Calculated properties

We ran DFT-HSE06 on the (110) surface of Zr2PdGa in P4/mmm (6.4 Å film) and found that its density of electronic states g(E) within roughly 0.2 eV on either side of the Fermi level is 0.629 states/eV per atom.
When a sulfur-for-oxygen substitution (SO) (2-fold site) in Rb3NaW2O8 in P-3m1 (substituted fraction x = 1/24) is calculated with DFT-PBEsol, the energy of substitution is 2.43 eV.
We ran TM on a TaNiGe(001) slab in Pnma (thickness t = 14.2 Å) and found that its WF is 4.33 eV.
We ran DFT-r2SCAN on a NbFe2In(110) slab in Fm-3m (thickness t = 6.4 Å) and found that its magnetization M is 1.12 Bohr magnetons per atom.
When K4Ag3AuC8 in Fmmm is calculated with DFT-r2SCAN, the cell volume per atom is 24.6 Å^3/atom.
When a Ca2MgAg3(10-10) slab in P-3m1 (thickness t = 13.0 Å) is calculated with HSEsol (remark: doubtful: it includes the strain energy of another functional's geometry), the surface formation energy is 0.79 J/m2.
When a neutral sulfur-site vacancy (VS) (site 1 of 2) in Y4SiSeS2 in P2/m (supercell of 32 atoms) is calculated with rev-vdW-DF2, the density of electronic states g(E) within roughly 0.4 eV on either side of the Fermi level is 0.354 states/eV per atom.
When a bromine-for-oxygen substitution (BrO) in zinc silicate (Zn2SiO4) in I-42d (substituted fraction x = 1/16) is calculated with MACE-MPA-0+D3(BJ) (machine-learned potential), the energy of substitution is 3.55 eV.
We ran DFT-r2SCAN on Zn2Ga3Al3 in Immm (remark: doubtful) and found that its density of electronic states g(E) within roughly 0.2 eV on either side of the Fermi level is 0.308 states/eV per atom.
We ran DFT-r2SCAN on an IrAsTe(010) slab in P21/c (thickness t = 12.3 Å) and found that its E_vac − E_CBM is 4.73 eV.
When RhNi2Zn3 in P4/mmm is calculated with DFT-HSE06 (remark: doubtful: it includes the strain energy of another functional's geometry), the formation energy is -0.37 eV/atom.
When a silver-for-zinc substitution (AgZn) (site 2 of 2) in CdHgZn2Te4 in R3m (substituted fraction x = 1/8) is calculated with DFT-HSE06, the energy of substitution is 1.42 eV.